Relaxed structures from a DFT study of cyclo[CH(SiCl3)CHCHCHCH] adsorbed on Si/Ti-terminated C54-TiSi2(131) (axes a < b < c)

They can include metastable forms and reference structures, such as a clean host or a free molecule. Learned potentials proposed many of the starting structures, and made any amorphous part.

A slab (C5Cl3H5Si49Ti24), relaxed in rev-vdW-DF2 with the first 36 atoms held:
86
Lattice="11.2998 0 0 -0.3276 9.7828 0 0 0 25" pbc="T T F"
Ti 2.534 0.134 6.02
Si -0.004 1.211 6
Si 8.731 2.317 6.04
Ti 6.192 3.394 6.02
Si 3.653 4.472 6
Si 1.088 5.578 6.04
Ti 9.849 6.655 6.02
Si 7.311 7.733 6
Si 4.746 8.839 6.04
Si 6.667 0.95 6.575
Si 4.103 2.057 6.615
Ti 1.564 3.134 6.596
Si 10.325 4.211 6.575
Si 7.76 5.317 6.615
Ti 5.221 6.395 6.596
Si 2.682 7.472 6.575
Si 0.117 8.578 6.615
Ti 8.879 9.656 6.596
Si 4.083 0.167 8.302
Si 1.518 1.274 8.342
Ti 10.279 2.351 8.322
Si 7.74 3.428 8.302
Si 5.175 4.535 8.342
Ti 2.636 5.612 8.322
Si 0.098 6.689 8.302
Si 8.832 7.796 8.342
Ti 6.294 8.873 8.322
Si 8.189 1.013 8.918
Ti 5.651 2.09 8.898
Si 3.112 3.168 8.878
Si 0.547 4.274 8.918
Ti 9.308 5.351 8.898
Si 6.769 6.428 8.878
Si 4.204 7.535 8.918
Ti 1.666 8.612 8.898
Si 10.427 9.69 8.878
Si 0.515 2.382 10.625
Si 1.642 6.756 10.649
Ti 10.363 7.84 10.633
Si 7.841 8.915 10.621
Si 5.591 0.262 10.696
Ti 3.052 1.327 10.682
Si 9.247 3.527 10.687
Ti 6.698 4.6 10.688
Si 4.169 5.648 10.653
Ti 5.763 7.556 11.144
Ti 9.721 1.047 11.228
Si 7.216 2.153 11.176
Ti 2.089 4.288 11.212
Si 10.885 5.403 11.201
Si 3.238 8.666 11.194
Si 0.939 0.004 11.33
Si 4.608 3.248 11.291
Si 8.287 6.516 11.273
Si 0.67 7.73 12.728
Ti 7.154 0.293 12.887
Ti 10.794 3.526 12.878
Si 8.336 4.567 12.941
Si 4.678 1.27 12.955
Si 1.984 2.467 12.987
Si 5.614 5.776 12.984
Ti 3.114 6.845 12.958
Si 9.347 8.963 12.962
Ti 6.193 3.277 13.441
Si 7.255 7.583 13.426
Si 8.707 2.164 13.519
Si 3.621 4.322 13.502
Ti 9.861 6.527 13.519
Si 4.85 8.592 13.465
Si -0.034 1.083 13.552
Si 1.114 5.31 13.55
Ti 2.183 9.759 13.567
H 0.016 8.191 14.816
C 0.789 0.462 15.416
C 2.071 8.48 15.535
C 0.579 8.728 15.635
C 2.163 1.003 15.657
H 2.513 7.507 15.758
C 2.726 9.718 15.827
H 2.368 2.048 15.872
H 0.002 0.968 15.992
H 4.113 0.04 16.06
Cl 9.683 6.473 16.153
Si 10.932 7.966 17.069
Cl 9.638 9.255 18.003
Cl 0.756 6.969 18.458

A slab (C5Cl3H5Si49Ti24), relaxed in rev-vdW-DF2 with the first 36 atoms held:
86
Lattice="11.2998 0 0 -0.3276 9.7828 0 0 0 25" pbc="T T F"
Ti 2.534 0.134 6.02
Si -0.004 1.211 6
Si 8.731 2.317 6.04
Ti 6.192 3.394 6.02
Si 3.653 4.472 6
Si 1.088 5.578 6.04
Ti 9.849 6.655 6.02
Si 7.311 7.733 6
Si 4.746 8.839 6.04
Si 6.667 0.95 6.575
Si 4.103 2.057 6.615
Ti 1.564 3.134 6.596
Si 10.325 4.211 6.575
Si 7.76 5.317 6.615
Ti 5.221 6.395 6.596
Si 2.682 7.472 6.575
Si 0.117 8.578 6.615
Ti 8.879 9.656 6.596
Si 4.083 0.167 8.302
Si 1.518 1.274 8.342
Ti 10.279 2.351 8.322
Si 7.74 3.428 8.302
Si 5.175 4.535 8.342
Ti 2.636 5.612 8.322
Si 0.098 6.689 8.302
Si 8.832 7.796 8.342
Ti 6.294 8.873 8.322
Si 8.189 1.013 8.918
Ti 5.651 2.09 8.898
Si 3.112 3.168 8.878
Si 0.547 4.274 8.918
Ti 9.308 5.351 8.898
Si 6.769 6.428 8.878
Si 4.204 7.535 8.918
Ti 1.666 8.612 8.898
Si 10.427 9.69 8.878
Si 0.515 2.393 10.617
Ti 6.712 4.561 10.635
Si 4.183 5.675 10.62
Si 7.815 8.905 10.632
Si 5.579 0.276 10.695
Ti 3.038 1.339 10.697
Si 9.266 3.496 10.66
Si 1.608 6.778 10.673
Ti 10.348 7.848 10.682
Ti 9.738 1.029 11.196
Si 7.218 2.138 11.199
Ti 2.09 4.313 11.203
Si 10.891 5.4 11.175
Si 8.292 6.467 11.214
Si 3.2 8.673 11.16
Si 0.929 0.005 11.27
Si 4.611 3.281 11.274
Ti 5.724 7.608 11.378
Ti 7.114 0.291 12.91
Si 4.631 1.357 12.936
Ti 10.785 3.532 12.873
Si 8.317 4.546 12.852
Si 5.661 5.628 12.889
Ti 3.161 6.818 12.895
Si 0.672 7.804 12.914
Si 1.968 2.495 12.98
Si 9.285 8.978 12.986
Ti 2.499 0.02 13.409
Si 11.254 1.045 13.493
Si 8.789 2.063 13.489
Ti 6.236 3.278 13.516
Si 3.575 4.326 13.507
Si 1.105 5.372 13.503
Ti 9.885 6.455 13.469
Si 7.417 7.467 13.453
Si 4.61 8.791 13.619
H 6.69 0.295 15.142
C 6.862 7.925 15.238
C 5.852 9.076 15.191
H 5.462 6.255 15.424
H 7.765 8.273 15.778
Cl 6.734 3.63 16.12
Cl 9.309 5.848 16.138
C 6.136 6.856 16.086
C 5.085 8.915 16.466
Si 7.308 5.574 16.753
H 4.413 9.679 16.863
C 5.266 7.692 17.003
H 4.748 7.299 17.877
Cl 7.403 5.436 18.79

A slab (C5Cl3H5Si49Ti24), relaxed in rev-vdW-DF2 with the first 36 atoms held:
86
Lattice="11.2998 0 0 -0.3276 9.7828 0 0 0 25" pbc="T T F"
Ti 2.534 0.134 6.02
Si -0.004 1.211 6
Si 8.731 2.317 6.04
Ti 6.192 3.394 6.02
Si 3.653 4.472 6
Si 1.088 5.578 6.04
Ti 9.849 6.655 6.02
Si 7.311 7.733 6
Si 4.746 8.839 6.04
Si 6.667 0.95 6.575
Si 4.103 2.057 6.615
Ti 1.564 3.134 6.596
Si 10.325 4.211 6.575
Si 7.76 5.317 6.615
Ti 5.221 6.395 6.596
Si 2.682 7.472 6.575
Si 0.117 8.578 6.615
Ti 8.879 9.656 6.596
Si 4.083 0.167 8.302
Si 1.518 1.274 8.342
Ti 10.279 2.351 8.322
Si 7.74 3.428 8.302
Si 5.175 4.535 8.342
Ti 2.636 5.612 8.322
Si 0.098 6.689 8.302
Si 8.832 7.796 8.342
Ti 6.294 8.873 8.322
Si 8.189 1.013 8.918
Ti 5.651 2.09 8.898
Si 3.112 3.168 8.878
Si 0.547 4.274 8.918
Ti 9.308 5.351 8.898
Si 6.769 6.428 8.878
Si 4.204 7.535 8.918
Ti 1.666 8.612 8.898
Si 10.427 9.69 8.878
Si 5.627 0.235 10.649
Ti 3.049 1.319 10.633
Si 0.525 2.394 10.621
Si 4.172 5.643 10.624
Si 9.248 3.523 10.697
Ti 6.709 4.589 10.683
Si 1.604 6.788 10.687
Ti 10.355 7.861 10.688
Si 7.826 8.909 10.652
Ti 9.746 1.034 11.145
Si 7.223 2.146 11.195
Ti 2.079 4.308 11.228
Si 10.873 5.414 11.176
Ti 5.746 7.55 11.214
Si 3.242 8.665 11.201
Si 4.597 3.266 11.331
Si 8.265 6.509 11.291
Si 0.644 9.777 11.271
Si 4.657 1.209 12.73
Ti 10.81 3.554 12.888
Ti 3.151 6.79 12.877
Si 0.693 7.829 12.941
Ti 7.101 0.322 12.956
Si 2.029 2.44 12.958
Si 8.335 4.532 12.956
Si 5.637 5.728 12.988
Si 9.271 9.036 12.983
Si 11.237 1.061 13.425
Ti 9.85 6.538 13.44
Ti 2.546 0.007 13.518
Si 8.833 2.072 13.466
Si 1.064 5.427 13.519
Si 7.278 7.583 13.502
Ti 6.166 3.242 13.569
Si 3.615 4.347 13.552
Si 4.771 8.573 13.552
H 4.007 1.671 14.817
C 4.424 3.733 15.414
C 6.054 1.985 15.546
C 4.559 2.216 15.637
C 5.793 4.288 15.65
H 6.506 1.018 15.776
C 6.695 3.232 15.832
H 5.987 5.337 15.861
H 3.633 4.229 15.993
H 7.753 3.351 16.066
Cl 2.021 9.758 16.152
Si 3.622 1.443 17.072
Cl 2.35 2.725 18.046
Cl 4.758 0.415 18.427

A slab (C5Cl3H5Si49Ti24), relaxed in rev-vdW-DF2 with the first 36 atoms held:
86
Lattice="11.2998 0 0 -0.3276 9.7828 0 0 0 25" pbc="T T F"
Ti 2.534 0.134 6.02
Si -0.004 1.211 6
Si 8.731 2.317 6.04
Ti 6.192 3.394 6.02
Si 3.653 4.472 6
Si 1.088 5.578 6.04
Ti 9.849 6.655 6.02
Si 7.311 7.733 6
Si 4.746 8.839 6.04
Si 6.667 0.95 6.575
Si 4.103 2.057 6.615
Ti 1.564 3.134 6.596
Si 10.325 4.211 6.575
Si 7.76 5.317 6.615
Ti 5.221 6.395 6.596
Si 2.682 7.472 6.575
Si 0.117 8.578 6.615
Ti 8.879 9.656 6.596
Si 4.083 0.167 8.302
Si 1.518 1.274 8.342
Ti 10.279 2.351 8.322
Si 7.74 3.428 8.302
Si 5.175 4.535 8.342
Ti 2.636 5.612 8.322
Si 0.098 6.689 8.302
Si 8.832 7.796 8.342
Ti 6.294 8.873 8.322
Si 8.189 1.013 8.918
Ti 5.651 2.09 8.898
Si 3.112 3.168 8.878
Si 0.547 4.274 8.918
Ti 9.308 5.351 8.898
Si 6.769 6.428 8.878
Si 4.204 7.535 8.918
Ti 1.666 8.612 8.898
Si 10.427 9.69 8.878
Si 0.536 2.369 10.609
Si 9.288 3.479 10.612
Si 4.166 5.654 10.64
Si 7.829 8.908 10.627
Si 5.603 0.268 10.698
Ti 3.054 1.336 10.677
Ti 6.707 4.594 10.696
Si 1.604 6.789 10.689
Ti 10.353 7.853 10.678
Ti 9.752 1.027 11.168
Si 7.238 2.153 11.222
Ti 2.078 4.296 11.173
Si 10.88 5.412 11.179
Ti 5.742 7.566 11.209
Si 3.247 8.675 11.17
Si 4.617 3.266 11.309
Si 8.258 6.515 11.338
Si 0.637 9.769 11.262
Ti 10.81 3.504 12.836
Si 8.428 4.454 12.803
Ti 7.136 0.274 12.907
Si 4.683 1.309 12.881
Ti 3.119 6.828 12.885
Si 0.669 7.798 12.927
Si 2.002 2.469 13
Si 5.543 5.753 13.016
Si 9.27 9.012 12.995
Si 3.493 4.367 13.441
Ti 2.23 9.779 13.431
Si -0.017 1.022 13.469
Si 8.857 2.007 13.492
Si 1.09 5.355 13.489
Ti 9.852 6.503 13.526
Si 7.264 7.583 13.476
Si 4.759 8.632 13.531
Ti 6.212 3.361 13.887
H 7.473 4.716 14.055
H 3.927 2.402 15.749
H 6.154 0.86 15.758
C 6.122 1.945 15.849
C 4.951 2.752 15.85
C 7.237 2.794 16.035
C 5.34 4.102 16.026
Cl 9.598 5.903 16.045
H 8.272 2.475 16.137
C 6.765 4.141 16.148
H 4.674 4.959 16.102
Si 7.692 5.52 16.911
Cl 6.624 7.253 16.981
Cl 8.226 4.992 18.818

A slab (C5Cl3H5Si49Ti24), relaxed in rev-vdW-DF2 with the first 36 atoms held:
86
Lattice="11.2998 0 0 -0.3276 9.7828 0 0 0 25" pbc="T T F"
Ti 2.534 0.134 6.02
Si -0.004 1.211 6
Si 8.731 2.317 6.04
Ti 6.192 3.394 6.02
Si 3.653 4.472 6
Si 1.088 5.578 6.04
Ti 9.849 6.655 6.02
Si 7.311 7.733 6
Si 4.746 8.839 6.04
Si 6.667 0.95 6.575
Si 4.103 2.057 6.615
Ti 1.564 3.134 6.596
Si 10.325 4.211 6.575
Si 7.76 5.317 6.615
Ti 5.221 6.395 6.596
Si 2.682 7.472 6.575
Si 0.117 8.578 6.615
Ti 8.879 9.656 6.596
Si 4.083 0.167 8.302
Si 1.518 1.274 8.342
Ti 10.279 2.351 8.322
Si 7.74 3.428 8.302
Si 5.175 4.535 8.342
Ti 2.636 5.612 8.322
Si 0.098 6.689 8.302
Si 8.832 7.796 8.342
Ti 6.294 8.873 8.322
Si 8.189 1.013 8.918
Ti 5.651 2.09 8.898
Si 3.112 3.168 8.878
Si 0.547 4.274 8.918
Ti 9.308 5.351 8.898
Si 6.769 6.428 8.878
Si 4.204 7.535 8.918
Ti 1.666 8.612 8.898
Si 10.427 9.69 8.878
Si 0.516 2.383 10.625
Si 1.642 6.757 10.649
Ti 10.364 7.841 10.633
Si 7.842 8.916 10.621
Si 5.592 0.262 10.696
Ti 3.053 1.327 10.683
Si 9.248 3.528 10.688
Ti 6.699 4.601 10.688
Si 4.169 5.649 10.653
Ti 5.764 7.556 11.143
Ti 9.722 1.048 11.227
Si 7.216 2.154 11.176
Ti 2.09 4.289 11.213
Si 10.886 5.403 11.201
Si 3.239 8.667 11.194
Si 0.94 0.006 11.329
Si 4.609 3.249 11.291
Si 8.288 6.516 11.273
Si 0.67 7.732 12.728
Ti 7.156 0.293 12.886
Ti 10.796 3.527 12.879
Si 8.337 4.568 12.941
Si 4.681 1.271 12.953
Si 1.984 2.468 12.987
Si 5.615 5.777 12.984
Ti 3.116 6.847 12.959
Si 9.349 8.965 12.962
Ti 6.195 3.279 13.44
Si 7.257 7.583 13.425
Si 8.709 2.164 13.519
Si 3.622 4.324 13.502
Ti 9.862 6.528 13.52
Si 4.854 8.592 13.463
Si -0.033 1.083 13.554
Si 1.114 5.313 13.552
Ti 2.185 9.762 13.565
H 0.04 8.186 14.818
C 0.797 0.462 15.415
C 2.094 8.493 15.532
C 0.6 8.728 15.635
C 2.166 1.014 15.651
H 2.545 7.524 15.759
C 2.74 9.738 15.82
H 2.364 2.062 15.864
H 0.006 0.96 15.994
H 4.126 0.07 16.051
Cl 9.675 6.503 16.157
Si 10.969 7.956 17.073
Cl 9.718 9.245 18.065
Cl 0.811 6.916 18.415
